1. m-HfO<sub>2</sub>, vacancy-In pair (V<sub>O</sub>–In<sub>Hf</sub>), charge 0, spin 1/2, on the O site with 3 Hf at a mean 2.08 Å, about C1 symmetry, nucleus: Hf with 6 O at 1.99 to 2.22 Å, 3.26 Å from the atom with the most spin: DFT-HSE06 (remark: this charge is never the stable one; the isotropic part lacks core polarization) principal component of A(¹⁷⁷Hf) with the smallest absolute value 50.7 MHz, ¹⁷⁷Hf principal hyperfine coupling constant (middle by magnitude) 51.3 MHz, largest-magnitude principal value of the ¹⁷⁷Hf hyperfine tensor 67.1 MHz